First-principles data

formula, symmetry, system, functional, remark, overall reaction energy per atom removed [eV]
ScF3(s), Pm-3m, "etch reaction ScF3(s) + DME(g) → ScF3(DME)(g) (DME = 1,2-dimethoxyethane)", ωB97M-V//r2SCAN+rVV10, only r2SCAN+rVV10 has a lab check's verdict, 1.81
β-ZrF4(100) surface, -, "reaction Zr* + 4 F* + 2 N2H4(g) → Zr vacancy + ZrF4(N2H4)2(g) at a top Zr atom (originally bonded to 6 F), surface unit cell of 1.54 nm²", r2SCAN+rVV10, not checked against measurements, 1.21